First-principles data

NiCu₂Al (#119) by GGA-PBEsol → C13 156.3 GPa, C33 201.4 GPa, C44 106.7 GPa, ν (Hill average) 0.340, isotropic aggregate VP 5.734 km s⁻¹, transverse sound velocity vt of the polycrystalline aggregate 2.825 km s⁻¹
rhombohedral Al₄C₃ (#166), antimony incorporated on the aluminum sublattice (site 1 of 2), 1 out of 28 by r²SCAN → substitution energy 6.03 eV